Computed values

[DFT-HSE06] half-Heusler NaCdAs (remark: doubtful: the gap is so narrow that the bands may be inverted): average electron effective mass = 0.02 m0
[DFT-r2SCAN] ZrAuCd₄ (P6/mmm, #191): volume per atom = 20 Å³ per atom
[DFT-PBEsol] IrWO5 (Amm2): bulk modulus K = 225 GPa
[DFT-r2SCAN] AgZnAlSe₃ (P1, #1): volume per atom = 24 Å³ per atom
[DFT-PBEsol] In7N3Sb4 (R3), at 6 GPa: calculated band-gap energy = 0.0 eV
[DFT-HSE06] BaSrAg2Ge6 (Amm2): volume per atom = 23 Å³ per atom
[r2SCAN+D3(BJ)] TiTa2Nb3N6 (P3m1): formation energy per atom = -1.4 eV per atom
[DFT-HSE06] bcc strontium (remark: doubtful: it includes the strain energy of another functional's geometry): energy relative to the face-centred cubic (fcc) structure = 29.37 meV per atom
[MS2] TiRuNiAl (F4̄3m, #216): volume per atom = 13 Å³ per atom
[DFT-r2SCAN] In₂Al₂NSb₃ (P4̄m2, #115): wavenumber of the lowest-lying optical phonon at the Brillouin zone centre (negative if imaginary) = 41.41 cm^-1
[DFT-r2SCAN] ordered In₀.₅Ga₀.₂₅Al₀.₂₅As (Cm, #8): volumetric mass density = 5.080 g/cm³, mean nearest-neighbor separation = 2.500 Å, unit-cell edge length a = 13.85 Å, b lattice parameter = 4.165 Å, c-axis length = 7.207 Å, β angle of the conventional unit cell = 100.0 degrees
[DFT-HSE06] AlBN2 (Pmc21), -3.6% biaxial strain in the (100) plane, other dimensions held: calculated smallest direct gap = 6.212 eV
[MS0] calcium diantimonide (CaSb₂) (P2₁/m, #11): N(E) within ~0.2 eV of EF = 0.273 states/eV per atom
[MN12-SX] ordered Rb₀.₅Cs₀.₅ScS₂ (P6̄m2, #187): calculated band-gap energy = 2.7 eV
[RPA@r2SCAN] Ti₂SiC (R3m, #160): formation energy per atom = -0.7 eV per atom
[DFT (LDA)] L12 AuNi₃: volume per atom = 12 Å³ per atom
[DFT-PBEsol] ordered CuBS₀.₅TeSe₀.₅ (C2, #5): hole eff. mass (directional harmonic avg.) = 0.282 m0, polycrystalline shear modulus in the Voigt-Reuss-Hill approximation = 44.75 GPa, VRH Young's modulus = 115.2 GPa, maximum zone-centre vibrational frequency of the computational cell = 600.2 cm^-1, mixing enthalpy with respect to C2 Cu₂B₂SSe₃ and C2 Cu₂B₂STe₃ = 20.01 meV per atom, Poisson's ratio (Hill) = 0.287
[DFT-PBEsol] AgZnIn₂ (Amm2, #38): wavenumber of the lowest-lying optical phonon at the Brillouin zone centre (negative if imaginary) = 59.86 cm^-1
[DFT-HSE06] Ti₃V₃Al₂C₄ (P3̄m1, #164): formation energy per atom = -0.8 eV per atom
[PET-MAD-S 1.6 (machine-learned potential)] AuPd₄ (I4/mmm, #139): wavenumber of the lowest-lying optical phonon at the Brillouin zone centre (negative if imaginary) = 95.04 cm^-1
[DFT-r2SCAN] KLaSn₂O₆ (C2/m, #12) (remark: without LO-TO splitting): highest-frequency Γ mode without LO–TO splitting = 745 cm^-1
[SevenNet-l3i5 (machine-learned potential)] CaMgHgF₆ (Imm2, #44): volume per atom = 13 Å³ per atom
[DFT-HSE06] ordered In₀.₂Ga₀.₈P₀.₄As₀.₆ (R3m, #160): calculated band-gap energy = 1.4 eV
[M05-2X] CsMg₂Cd₂P₃ (P4mm, #99), fixed CsMg₂Cd₂As₃ cell: calculated band-gap energy = 3.7 eV